InP [F-43m, no. 216], screw-oriented perfect dislocation, Burgers vector 1/2⟨110⟩, line along ⟨110⟩, core structure: glide set, reconstructed with a double period, dipole array with cores 20 Å apart; dielectric-dependent r2SCAN hybrid on r2SCAN geometries (remark: not checked against measurements); dislocation line energy (core + elastic) 0.700 eV/Å